F adsorbed on clean Ru(10-10), coverage 26.2 nm⁻², 0.92 nm^2 surface supercell; r2SCAN+rVV10 (remark: a rebuilt layer, which a real surface needn't reach; its electronic state is in doubt; r2SCAN+rVV10's magnetism here may be an artefact); mean Bader charge of added F bonded to 3 Ru -0.63 e; mean F-Ru bond length for added F bonded to 3 Ru 2.192 angstrom
Si nitride Si-N scission by HF (SiF3-N(SiH3)2 cluster, aqueous phase), with 2 extra explicit water molecules and 1 M etchant, via an associative route; ωB97M-V/SMD//B3LYP-D4 (remark: this method missed its lab check; no saddle was found, so a constrained structure stands in for it); relative electronic energy of TS4 (Si–N bond breaking, separated reactants set to zero) -65.7 kJ mol⁻¹
the reaction Rh(MeCp)(chd)* → Rh(cyclo[C(CH2)CHCHCHCH])(chd)* + H* on Rh(100), chd: 1,3-cyclohexadiene; harmonic transition-state theory on rev-vdW-DF2 (remark: this method missed its lab check on barriers; an adsorbed state has a lower form, perhaps behind a barrier); lg(k_fwd/s⁻¹) at 200 °C 10.1; lg(k_fwd/s⁻¹) at 300 °C 10.6; lg(k_fwd/s⁻¹) at 400 °C 10.9
cubic Y2O3 (Ia-3), substitutional fluorine on the oxygen site complexed with substitutional germanium on the yttrium site (FO–GeY), charge +2, on the Y site with 6 O at 2.25 to 2.33 Å, atom: Ge with 4 O at 1.80 to 1.83 Å, part of the defect; HSE06 ΔSCF on r2SCAN geometries (remark: such values missed their lab check); Ge 2p BE shift referenced to the germanium-on-yttrium defect with charge +1 0.28 eV